Computed values

With r2SCAN+rVV10, we obtain for an O vacancy near the interface of SiO2 on Si(110) (5.0 Å into the amorphous SiO2 from interface 1, total charge 0, reaction: Si-Si + a free H atom → Si• + H-Si, or a bridge of H) (remark: one path at one site in one model; not checked against measurements) an initial-state energy relative to the neutral site and a free H atom of -0.11 eV, an energy of the transition state relative to the neutral site alone and a free H atom of 0.84 eV and an energy of the final state relative to the neutral site alone and an isolated H atom of -1.57 eV. With a collision-limit estimate on CCSD(T)//PBE0-D3(BJ), we obtain for the gas-phase reaction VCl3(OtBu) → VCl3 + OtBu (remark: not checked against measurements; the program warned about an electronic state) a log₁₀ of the upper-bound high-pressure-limit rate coefficient in s⁻¹ at 200 °C of -19.8, a log₁₀ of the upper-bound high-pressure-limit rate coefficient in s⁻¹ at 300 °C of -13.0 and a log₁₀ of the upper-bound high-pressure-limit rate coefficient in s⁻¹ at 400 °C of -8.2. With HSE06 on r2SCAN geometries, we obtain for a Zn atom (bonded to 4 O; 3.45 Å from the defect) at an O vacancy holding one H (charge -1; as H on metal; the missing O was bonded to 3 In; nearest metals In at 2.1 Å, In at 2.6 Å, In at 2.6 Å, Ga at 2.6 Å and Ga at 3.1 Å) in amorphous In-Ga-Zn oxide (In:Ga:Zn = 2:1:3) (remark: such values missed their lab check; a learned potential made the glass; the structure isn't a minimum in HSE06; it may ionize in a larger cell; metals trap two of the electrons, and in HSE06 such forms are almost never as stable as charge +1) a ⁶⁷Zn C_Q of 25.5 MHz. With r²SCAN, we obtain for SiC [P63mc, no. 186] (6H, relaxed (pure) shear in the (0001)[2-1-10] system) a volumetric strain at a shear strain of 1.4% of 0.0 %, a volumetric strain at a shear strain of 3.5% of 0.0 %, a volumetric strain at a shear strain of 7% of 0.0 %, a volumetric strain at a shear strain of 10.5% of -0.1 %, a volumetric strain at a shear strain of 14% of -0.1 % and a volumetric strain at a shear strain of 17.5% of -0.3 %. Calculations on a Hf atom (bonded to 1 H at 1.80 Å and 5 O at 2.04 to 2.27 Å; bonded to the added H; 1.0 Å into the amorphous Hf0.5Zr0.5O2 from the interface) at interstitial H (charge -1; 0.5 Å into the amorphous SiO2 from the interface) in a stack of a-Hf0.5Zr0.5O2/a-SiO2 stack with r2SCAN ΔSCF on HSE06 geometries (remark: atoms' shifts narrowly missed their lab check; one small model of the interface; includes a wider rearrangement of the stack; the frozen core made Hf's shifts 21% too large in test molecules) yield an EB(Hf 4f, with defect) − EB(Hf 4f, same atom without defect) of -0.30 eV. With r2SCAN on HSE06 geometries, we obtain for a pair made of a Ge substitutional on Ga and a Ca substitutional on Ga in monoclinic Ga2O3 (charge +1, spin 1/2, on the Ga site with 4 O at a mean 1.84 Å and the Ga site with 6 O at a mean 2.00 Å, about C1 symmetry, nucleus: Ga with 6 O at 1.94 to 2.09 Å, 4.4 Å from the atom with the most spin) (remark: the isotropic part lacks core polarization; in a test radical the isotropic part was over 25% off the all-electron value) an isotropic hyperfine parameter a(⁶⁹Ga) of -13.4 MHz and a dipolar hyperfine coupling T(⁶⁹Ga) (A∥ = A_iso + 2T) of 0.79 MHz. With HSE06 on r2SCAN geometries, we obtain for an In atom (bonded to 5 O; 3.06 Å from the defect) at interstitial H (charge -1; as H on metal; nearest metals Zn at 1.6 Å, Ga at 1.8 Å, In at 3.1 Å, In at 3.3 Å and In at 3.3 Å) in non-crystalline In–Ga–Zn oxide with [In]:[Ga]:[Zn] = 3:1:1 (remark: such values missed their lab check, which had only other elements; a learned potential made the glass; usually not the lowest form at this charge) a QCC C_Q for In-115 of 244 MHz. Calculations on Zn diffusion along the Cu(111)/Ti(0001) coincidence interface (near-coincidence match 4:3, rotated through 30°, Ti layer strained in plane by -0.6% and -0.6%) with RPBE (remark: the same calculation in r2SCAN missed its lab check; an idealized interface) yield a migration barrier of the Zn_Cu–V_Cu complex in the [-101] direction of 0.60 eV and a migration barrier of the Zn_Cu–V_Cu complex in the [1-21] direction of 0.60 eV. Calculations on the removal of one surface atom as GaF3(g) on GaN(10-10) with NH2 singly capping each uppermost Ga and H singly capping each uppermost N, 6.1 NH2 per nm² of which are substituted by F (0.99 nm^2 surface supercell) with rev-vdW-DF2//r2SCAN+rVV10 (remark: not checked against measurements; an upper bound) yield a lowest removal energy found among the sites, with any ligands supplied by the surface of 6.58 eV. Calculations on a C atom (bonded to 3 C and Ru; one of 2 alike) of intact adsorbed Ru(EtCp)2 on bare AlN(10-10) surface (at a coverage of 0.59/nm²) with r2SCAN on r2SCAN+rVV10 geometries (remark: partly dissociated, with a bond stretched by over 18%) yield a C Bader charge (ground state) of -0.17 e, a Bader charge on C in the core-hole state, including the charge of the hole of -1.22 e and a Bader electrons gained by the adsorbate upon core-hole creation (overestimates the charge transfer) of 0.24. Calculations on α-Ga2O3:F (R-3c) with F_O on 4.17% of O sites, 2.6×10²¹ cm⁻³ (periodic neutral impurities, r2SCAN lattice of the undoped host, spin-orbit coupling neglected) with LAK on r2SCAN geometries (remark: the same calculation in HSE06 missed its lab check) yield an optical mass for the same number of electrons added to the frozen bands of the undoped host of 0.533 m₀ and a bare plasma frequency ωp of the pristine host under rigid-band n-type doping to the same carrier density of 2.59 eV. With r2SCAN with semicore states, we obtain for an O atom (bonded to 3 In at 2.05 to 2.11 Å) in non-crystalline In–Ga–Zn oxide with [In]:[Ga]:[Zn] = 10:1:1 (non-defective cell, melt-quench realization 5) (remark: such values missed their lab check; a learned potential made the glass) a ¹⁷O NMR quadrupolar coupling parameter C_Q of 4.63 MHz.